According to G0W0@ωB97X-D3(BJ)//ωB97X-D3(BJ), gaseous Zn(nBu) (name: butylzinc) (remark: not checked against measurements) has a negative of the energy of occupied level 7 relative to vacuum, counted from the highest, degenerate levels grouped of 14.0 eV, a negative of the energy of occupied level 8 relative to vacuum, counted from the highest, degenerate levels grouped of 15.6 eV, a negative of the energy of occupied level 9 relative to vacuum, counted from the highest, degenerate levels grouped of 16.4 eV, a negative of the energy of occupied level 10 relative to vacuum, counted from the highest, degenerate levels grouped of 16.5 eV, a negative of the energy of occupied level 11 relative to vacuum, counted from the highest, degenerate levels grouped of 16.5 eV and a negative of the energy of occupied level 12 relative to vacuum, counted from the highest, degenerate levels grouped of 18.7 eV.